Computed values

Within TM, a substitutional Al impurity at the Fe site (Al_Fe) in Cl4FePd (I-4) (1 in every 4 substituted) is found to have a total magnetic moment per cell of 11 μ_B and a largest on-site spin moment of 3.503 μ_B.
Within GAM, the BiKSeTe(11-20) surface (R3m) (film thickness 8.7 Å) is found to have an electron affinity χ of 2.90 eV.